Simulation summary

According to a mean-field microkinetic model on r2SCAN+rVV10//rev-vdW-DF2 (worse than guessing on published processes), the Pt(CH₃)₂(CO)₂/SiH₄ thermal ALD process for PtSi on Si-terminated PtSi(011) (b < a < c) (doses: 10 Pa for 2 s then 100 Pa for 10 s, with 5 s purges) (remark: this model missed its lab check; growth from the precursor alone may be false; the model has no sink for the precursor's carbon, so any that stays limits growth; saturation is unsure, as dense layers rebuild the surface; no growth of PtSi, with solid C favoured; that may be false, as this functional puts deposition too far uphill) has a net Pt deposition per ALD cycle at 100 °C of 0.00 atoms/nm² and a net Si deposition per ALD cycle at 100 °C of 0.00 atoms/nm².